Simulation summary

Compound	Space group	System	Theory	Lowest optical phonon at the zone centre (negative if imaginary) [cm⁻¹]	Mean electronic relative permittivity	Long-wavelength refractive index (mean over directions)
ordered Mg0.5Cd0.5S0.5Se0.5	#156	ε_biax = -1.2% in the (10-10) plane	GGA-PBE	57.21	5.432	2.331